DFT results

With r2SCAN+rVV10, we obtain for the NbOI₂-type phase of monolayer NbOI₂ (+2% biaxial strain, nonpolar reference structure in the polar cell) (remark: not checked against measurements) an energy relative to the polar form of 134.66 meV per 8-atom cell.
Calculations on the appearance of Cl⁺ from gaseous CoHCl under electron impact (co-products: CoH + 2 e⁻) with ωB97M-V//ωB97X-D3(BJ) (remark: not checked against measurements) yield a thermochemical threshold energy at 0 K of 16.91 eV.
With DFT-PBEsol, we obtain for the hafnium molybdenum germanide HfMoGe in Pnma, orthorhombic (r²SCAN meta-GGA geometry, axes labelled c, a, b from longest to shortest) a product ρλ of resistivity and mean free path (constant mean free path, along a) of 19.9 ×10⁻¹⁶ Ω m², a product ρλ of resistivity and mean free path (constant mean free path, along b) of 25.5 ×10⁻¹⁶ Ω m², a product ρλ of resistivity and mean free path (constant mean free path, along c) of 20.1 ×10⁻¹⁶ Ω m² and a product ρλ of resistivity and mean free path (constant mean free path, from the conductivity's mean over directions) of 21.5 ×10⁻¹⁶ Ω m².
With LAK + Boltzmann transport with a constant mean free path, we obtain for B2 BeCu (r²SCAN geometry) (remark: not checked against measurements) a transverse orbital magnetoresistance Δρ/ρ (averaged over three axes, with field times mean free path at 100 T nm) of 0.27 %, a transverse orbital magnetoresistance Δρ/ρ (averaged over three axes, with field times mean free path at 1000 T nm) of 9.5 %, a longitudinal orbital magnetoresistance Δρ/ρ (averaged over three axes, with field times mean free path at 100 T nm) of 0.089 % and a longitudinal orbital magnetoresistance Δρ/ρ (averaged over three axes, with field times mean free path at 1000 T nm) of 5.0 %.
Calculations on silicon-site rhenium (Re_{Si}) in quartz (silicon(IV) oxide) in P3₂21, trigonal with DD-RSH-CAM (remark: a further charge may be stable; the carriers may be the host's own; a charge may not be stable) yield a highest stable charge of 3 e.
With PBE0-D3(BJ)/SMD//B3LYP-D4, we obtain for the aqueous cleavage of the Si-C bond of Si(OH)3-CH3 (a cluster model of a low-k organosilicate) by water (helped by NH3) (3 further explicit waters, etchant at 1 mol/L, associative path) (remark: this method missed its lab check; the change with temperature is unreliable) a log10 of the Eyring rate per bond in s⁻¹ (80 °C, 1 mol/L of etchant) of -12.1.
With r2SCAN + Boltzmann transport, we obtain for the Al-W compound Al₅W in P6₃22, hexagonal (remark: this method missed its lab check) a phonon-limited resistivity at 673 K (along a) of 24.0 μΩ cm, a phonon-limited resistivity at 673 K (along c) of 34.7 μΩ cm and a phonon-limited resistivity at 673 K (averaged over directions) of 26.8 μΩ cm.
With r2SCAN+rVV10, we obtain for Br-substituted m-ZrO₂(1̄11), initially bare, with 5.3 O per nm² removed and 2 Br added for each (lateral cell area of 1.33 nm²) (remark: a rebuilt layer, which a real surface needn't reach; from a provisional projection) a mean Br-Zr ICOHP (added Br bonded to 2 Zr) of -2.67 eV and a mean Br-Zr bond order ICOBI (added Br bonded to 2 Zr) of 0.49.
Calculations on an O atom (bonded to 3 Ga; 2.51 Å from the defect) at an O vacancy holding two H (charge 0; as two H on metals; the missing O was bonded to 1 In and 3 Ga; nearest metals Ga at 2.1 Å, Ga at 2.1 Å, In at 2.3 Å, Ga at 2.8 Å and In at 3.5 Å) in amorphous In-Ga-O with In:Ga = 1:5 with DFT-r2SCAN (remark: not checked against measurements; a learned potential made the glass; with the core hole its sign may differ) yield an initial-state O 1s binding-energy shift (relative to its element's mean in the defect-free film) of -0.33 eV and an initial-state O 1s binding-energy shift (relative to the same atom without the defect) of -0.43 eV.
Calculations on the gas-phase reaction Sn(vinyl)4 → SnH(vinyl)3 + C2H2 with r2SCAN-D4//PBE0-D3(BJ) (remark: not checked against measurements) yield a reaction enthalpy at 298 K of 167.0 kJ/mol.
With DFT-r2SCAN, we obtain for an O atom (bonded to 3 In at 2.05 to 2.15 Å) in amorphous indium gallium zinc oxide with an atomic ratio of In:Ga:Zn = 4:1:1 (quenched, defect-free, sample ID 2) (remark: such values missed their lab check; a learned potential made the glass) a quadrupole coupling C_Q of ¹⁷O of 5.10 MHz and a field-gradient asymmetry η of 0.54.
With scalar-relativistic PBE0, we obtain for a two-atom system of uncharged Zn and Bi in free space (collision treated classically, repulsive wall only, lowest state found, as a function of relative translational energy) (remark: not checked against measurements) a momentum-transfer cross section (at 100 eV) of 4.82 Å², a momentum-transfer cross section (at 300 eV) of 3.14 Å², a momentum-transfer cross section (at 1000 eV) of 1.78 Å² and a momentum-transfer cross section (at 3000 eV) of 0.983 Å².
Calculations on Gd/Ti co-doped ZrO₂ (12.5/6.25 cat.%, antipolar o-phase, Pbca) with 3.12% of its O sites vacant for charge balance (stress-free, Zr₂₆Gd₄Ti₂O₆₂ SQS supercell, one configuration) with r2SCAN+rVV10 yield an effective coordination number of Gd of 6.6, a mean bond length of Gd of 2.302 Å, an effective coordination number of Zr of 6.6, a mean bond length of Zr of 2.143 Å, an effective coordination number of Ti of 5.3 and a mean bond length of Ti of 1.940 Å.
Calculations on the reaction butanal → C4H7O* + H* (as an enolate) on amorphous HfO₂ surface bearing 6.7 OH groups per nm² (1.19 nm² supercell, gas pressure 10 Pa) with transition-state theory on HSE06-D3(BJ)//r2SCAN+rVV10 (remark: r2SCAN+rVV10 missed its lab check on sticking probabilities; a by-product's leaving isn't counted; one patch of a glass that a learned potential made; the product can fall back, so it assumes a further step that takes 1 s) yield a log10 of the net rate per site in s⁻¹, ignoring competing reactions (150 °C) of -2.3, a log10 of the net rate per site in s⁻¹, ignoring competing reactions (250 °C) of -4.2, a log10 of the net rate per site in s⁻¹, ignoring competing reactions (350 °C) of -5.7 and a log10 of the net rate per site in s⁻¹, ignoring competing reactions (450 °C) of -6.8.
With HSE06-D3(BJ)//r2SCAN+rVV10, we obtain for the etch step (*Ge)3GeCl + Cl2(g) → (*Ge)2GeCl2 + *GeCl (Cl2 breaking the Ge-Ge back bond) on Ge(111) whose top-layer Ge atoms each carry one Cl (lateral cell area of 1.25 nm²) (remark: not checked against measurements) an adsorption energy before reaction (negative if bound) of -0.18 eV.
With r2SCAN+rVV10, we obtain for antipolar orthorhombic (Pbca) Hf0.5Zr0.5O2 with Ta on 3.12% of the cation sites and N on 1.56% of the anion sites (stress-free, one quasi-random Zr16Hf15TaO63N cell) an effective coordination number of Ta of 6.8, a mean bond length of Ta of 2.066 Å, an effective coordination number of Hf of 6.9, a mean bond length of Hf of 2.135 Å, an effective coordination number of Zr of 6.8 and a mean bond length of Zr of 2.150 Å.
With DFT-r2SCAN, we obtain for boron-doped Al₀.₆₇Sc₀.₃₃N, hexagonal BN-like polymorph with planarity enforced, 16.7% cation-site doping (wz (0001) in-plane lattice, ε_∥ = +3%, 1 SQS, Al₂₄Sc₁₆B₈N₄₈) (remark: not checked against measurements) an energy relative to the wurtzite film of 166.0 meV per formula unit.
Calculations on the Zr-Au compound ZrAu₄ in Pnma, orthorhombic (r²SCAN meta-GGA geometry, axes labelled c, a, b from longest to shortest) with LAK + Boltzmann transport with a constant mean free path (remark: not checked against measurements) yield a transverse orbital magnetoresistance Δρ/ρ (averaged over three axes, with field times mean free path at 100 T nm) of 2.0 %, a transverse orbital magnetoresistance Δρ/ρ (averaged over three axes, with field times mean free path at 1000 T nm) of 48 %, a longitudinal orbital magnetoresistance Δρ/ρ (averaged over three axes, with field times mean free path at 100 T nm) of 0.96 % and a longitudinal orbital magnetoresistance Δρ/ρ (averaged over three axes, with field times mean free path at 1000 T nm) of 19 %.
With one-shot HSE06 on r2SCAN+rVV10 orbitals and geometries, we obtain for a free-standing (110) film of 11 cation layers cut from zinc blende (F-43m) GaN (indexed on a 4.5 × 4.5 × 4.5 Å cell, bare) (remark: not checked against measurements; the k-mesh can miss a band edge) an ionisation energy (mean of both faces) of 6.56 eV, an electron affinity (mean of both faces) of 3.78 eV and a calculated band gap (counting any surface states) of 2.78 eV.
Calculations on HfCl4 adsorbed on Cl-terminated Si(100)-(2×1), one Cl per surface dimer atom (lateral cell area: 1.18 nm²) with transition-state theory on HSE06-D3(BJ)//r2SCAN+rVV10 (remark: not checked against measurements) yield a log10 of the rate constant of molecular desorption in s⁻¹ (150 °C) of 12.2 and a log10 of the rate constant of molecular desorption in s⁻¹ (250 °C) of 13.0.
With HISS, we obtain for an O₂ molecule at an interstitial site in amorphous InGaZnO with an In:Ga:Zn ratio of 5:1:6 (at the edge of a void, settling at charge 0 as a triplet O₂ molecule attached by a 2.27 Å O–Zn bond, the remaining O having zero metal coordination) (remark: a learned potential made the glass; not checked against measurements, and a related check on crystals missed; one site in one model) an effective correlation energy U of 0.12 eV.
With ωB97M-V//ωB97X-D3(BJ), we obtain for gaseous C10H15 (SMILES [CH2]C1=C(C)C(C)C(C)=C1C) (remark: not checked against measurements) an adiabatic ionization energy of 6.65 eV.
With PBE0-D3(BJ)//ωB97X-D3(BJ), we obtain for the gas-phase ion-pair formation e⁻ + NHiPr → NiPr⁺ (rearranged) + H⁻ + e⁻ (parent molecule: isopropylaminyl radical) (remark: not checked against measurements) a thermochemical threshold energy at 0 K of 9.32 eV.
Calculations on gaseous Hf(NEt2)⁺ (singlet, cation of: (diethylamido)hafnium) with PBE0-D3(BJ)//ωB97X-D3(BJ) yield an electronic energy of the triplet relative to the singlet of 0.28 eV.